Compound & Symmetry & Functional & Result & expt. \\
\hline
LiLa4AgO8 & Cmmm & r2SCAN shifted to the HSE06 gap & refractive index along the a axis at 589 nm 2.35; refractive index along the b axis at 589 nm 2.04; index of refraction along c at a wavelength of 589 nm 2.35 & - \\
FrLiSO3·2H2O & Cm & r2SCAN shifted to the HSE06 gap & n (λ = 589 nm, E at 33° to c) 1.59; index of refraction at 14° to the a-axis for a wavelength of 589 nm 1.62; refractive index along the b axis at 589 nm 1.62 & - \\
InPF$_6$ & R$\bar{3}$m & r2SCAN shifted to the HSE06 gap & n$_{⊥c}$ (λ = 589 nm) 1.57; index of refraction along c at a wavelength of 589 nm 1.59 & - \\
Li3YI6 & C2 & r2SCAN+rVV10 shifted to the HSE06 gap & refractive index at 589 nm nearly normal to the ab plane 2.10; index of refraction at 5° to the a-axis for a wavelength of 589 nm 2.11; refractive index along the b axis at 589 nm 2.11 & - \\
C$_8$H$_{15}$Cl$_3$N$_2$O$_4$ & P2$_1$ & r2SCAN+rVV10 shifted to the HSE06 gap & index of refraction at 44° to the a-axis for a wavelength of 589 nm 1.62; refractive index along the b axis at 589 nm 1.65; n (λ = 589 nm, E at 36° to c) 1.68 & - \\
C16H12 & P21/c & r2SCAN+rVV10 shifted to the HSE06 gap & n (λ = 589 nm, E at 5° to c) 1.73; refractive index along the b axis at 589 nm 1.82; principal refractive index at 589 nm (axis close to the bc-plane normal) 2.54 & - \\
Bi$_2$Ba$_2$O$_2$Se$_3$ & C2/m & r2SCAN+rVV10 shifted to the HSE06 gap & index of refraction along c at a wavelength of 589 nm 2.47; index of refraction for 589 nm light polarized perpendicular to the bc-plane 3.81; refractive index along the b axis at 589 nm 3.96 & - \\
Sm$_2$LaRb$_3$S$_6$ & C2/m & r2SCAN+rVV10 shifted to the HSE06 gap & n(589 nm, E ⊥ ab) 2.16; refractive index along the b axis at 589 nm 2.29; refractive index along the a axis at 589 nm 2.29 & - \\
PdCuSrF$_6$ & P312 & r2SCAN shifted to the HSE06 gap & n$_{⊥c}$ (λ = 589 nm) 1.54; index of refraction along c at a wavelength of 589 nm 1.50 & - \\
Tl$_5$NaCl$_6$ & C2/m & r2SCAN+rVV10 shifted to the HSE06 gap & refractive index at 589 nm nearly normal to the ab plane 2.13; refractive index along the b axis at 589 nm 2.14; index of refraction at 4° to the a-axis for a wavelength of 589 nm 2.14 & - \\
ZrPdKF$_7$ & Pnna & r2SCAN shifted to the HSE06 gap & refractive index along the a axis at 589 nm 1.63; refractive index along the b axis at 589 nm 1.56; index of refraction along c at a wavelength of 589 nm 1.56 & - \\
HfO$_2$ & P2$_1$2$_1$2 & r2SCAN shifted to the HSE06 gap & refractive index along the a axis at 589 nm 2.10; refractive index along the b axis at 589 nm 2.19; index of refraction along c at a wavelength of 589 nm 2.20 & HfO2 (phase not stated): refractive index 1.95 (infrared) \\
K$_2$CsOI & P4/mmm & r2SCAN+rVV10 shifted to the HSE06 gap & n$_{⊥c}$ (λ = 589 nm) 1.82; index of refraction along c at a wavelength of 589 nm 1.83 & - \\
C8H14NO7V & P-1 & r2SCAN+rVV10 shifted to the HSE06 gap & n (λ = 589 nm, E at 4° to c) 1.66; index of refraction at 53° to the a-axis for a wavelength of 589 nm 1.69; principal refractive index at 589 nm (35° from b) 1.93 & - \\
ScEuLi$_2$F$_8$ & I$\bar{4}$ & r2SCAN shifted to the HSE06 gap & n$_{⊥c}$ (λ = 589 nm) 1.47; index of refraction along c at a wavelength of 589 nm 1.48 & - \\
Na2Si2O5 & P21/c & r2SCAN shifted to the HSE06 gap & refractive index along the b axis at 589 nm 1.51; principal refractive index at 589 nm (axis close to the bc-plane normal) 1.51; n (λ = 589 nm, E at 6° to c) 1.53 & refractive index 1.507 (natrosilite (β), at 589 nm, least principal value) \\
BiInPd$_2$Hf$_2$ & I$\bar{4}$2d & r2SCAN shifted to the HSE06 gap & n$_{⊥c}$ (λ = 589 nm) 4.81; index of refraction along c at a wavelength of 589 nm 5.20 & - \\
Pu$_2$LiKO$_4$ & Cmcm & r2SCAN shifted to the HSE06 gap & refractive index along the a axis at 589 nm 2.86; refractive index along the b axis at 589 nm 2.25; index of refraction along c at a wavelength of 589 nm 2.11 & - \\
Na2SiS3 & P21/c & r2SCAN shifted to the HSE06 gap & n (λ = 589 nm, E at 36° to c) 2.04; index of refraction at 12° to the a-axis for a wavelength of 589 nm 2.06; refractive index along the b axis at 589 nm 2.07 & - \\
KNbP$_2$O$_8$ & C2/c & r2SCAN shifted to the HSE06 gap & n (λ = 589 nm, E at 5° to c) 1.80; refractive index along the b axis at 589 nm 1.84; principal refractive index at 589 nm (axis close to the bc-plane normal) 1.85 & - \\
C$_4$H$_5$ON$_2$Br & P$\bar{1}$ & r2SCAN+rVV10 shifted to the HSE06 gap & n (λ = 589 nm, E at 21° to c) 1.54; index of refraction at 30° to the a-axis for a wavelength of 589 nm 1.83; refractive index at 589 nm nearly normal to the ac plane 1.91 & - \\
WIn$_2$NaF$_8$ & C2/m & r2SCAN+U shifted to the HSE06 gap & n (λ = 589 nm, E at 3° to c) 0.00; principal refractive index at 589 nm (axis close to the bc-plane normal) 1.43; refractive index along the b axis at 589 nm 1.67 & - \\
C$_{17}$H$_9$F$_4$N & P$\bar{1}$ & r2SCAN+rVV10 shifted to the HSE06 gap & principal refractive index at 589 nm (10° from b) 1.57; index of refraction at 14° to the a-axis for a wavelength of 589 nm 1.95; refractive index at 589 nm nearly normal to the ab plane 2.21 & - \\
GeO$_2$ & I$\bar{4}$m2 & r2SCAN shifted to the HSE06 gap & n$_{⊥c}$ (λ = 589 nm) 1.58; index of refraction along c at a wavelength of 589 nm 1.59 & GeO2 (α-quartz type, P3121): refractive index 1.695 (in the basal plane), refractive index 1.735 (along c) \\